First-principles data

1. Si2GeSn (P3m1), (11-20) surface, 6.2 Å film, hydrogen-capped: SevenNet-l3i5 (machine-learned potential) surface energy referenced to the bulk and molecular H2 0.334 J/m2
2. WMo3S5Se3 (Cm), neutral S vacancy (site 2 of 5), 24-atom cell, from the pure elements: r2SCAN+D3(BJ) (remark: doubtful: it includes the strain energy of another functional's geometry) E_form 3.4 eV
3. Cs2I2Ni3P2 (Fmm2, #42), Ni-site Cu (Cu_Ni) (site 2 of 2), 16.7% Cu: GGA-PBEsol (remark: doubtful: the moment doesn't fit the electron count, so bands are partly filled on this k-mesh) total spin moment per cell 0.703 Bohr magnetons, highest spin magnetic moment among all atomic sites 0.086 Bohr magnetons
4. PtSi2Zr (Pmma, #51): MACE-MPA-0 (machine-learned potential) ΔE_f -0.7 eV/atom
5. cubic gallium nitride (110), 8.0 Å film: PBE0@PBE VBM depth below vacuum 7.0 eV [measured: GaN (P63mc): ionisation energy 7.5 eV (p-type; sum of electron affinity and band gap)]
6. Hf2O8SnZr (I-42m, #121): MACE-MPA-0 (machine-learned potential) volume 12 Å³ per atom
7. Mo4S5Se3 (P3m1, #156), Se-site As (As_Se) (site 2 of 3), 1 in 9: PBE+D3(BJ) calculated largest gap near E_F 0.382 eV, calculated HOMO-LUMO gap 0.000 eV
8. ε-tantalum nitride (P-62m, #189): GGA-PBE (remark: doubtful: it includes the strain energy of another functional's geometry) ΔE_f -1.4 eV/atom [measured: TaN (phase not stated): formation enthalpy -58.2 kcal/mol (298 K)]
9. Al2AuCu (001) (P21/m, #11), 18.9 Å film: GGA-PBEsol workfunction 4.6 eV
10. vanadium monoboride (VB) (Fm-3m, #225), (110) surface, 10.6 Å film: GGA-PBE average nearest-neighbor distance 2.107 Å, film thickness (nucleus to nucleus) 9.183 Å, shortest interatomic distance d_min 2.034 Å
11. niobium nitride (NbN) (I41md, #109), (110) surface, 4.1 Å film: GGA-PBEsol workfunction 2.9 eV [measured: NbN (phase not stated): work function 3.92 eV]
12. MoSi4W (Cmme, #67): GGA-PBEsol cell length a 4.522 Å, b lattice parameter 7.820 Å, unit-cell parameter c 9.050 Å, density 8.138 g/cm3, average nearest-neighbor distance 2.589 Å, shortest interatomic distance d_min 2.580 Å